Simulation summary

Q: What does r2SCAN meta-GGA give for an O atom (bonded to 1 In, 1 Ga and 1 Zn; 3.83 Å from the defect) at an O vacancy holding one H (charge -1; as H on metal; the missing O was bonded to 2 In, 1 Ga and 1 Zn; nearest metals Zn at 1.8 Å, In at 1.8 Å, Ga at 1.9 Å, In at 2.7 Å and Ga at 3.3 Å) in a-InGaZnO4 obtained at a quenching rate of 270 K ps⁻¹ (remark: such values missed their lab check; a learned potential made the glass; it may ionize in a larger cell; metals trap two of the electrons, and in HSE06 such forms are almost never as stable as charge +1; includes a lasting rearrangement of the glass)?
A: The C_Q(¹⁷O) is -3.37 MHz and the quadrupolar asymmetry is 0.69.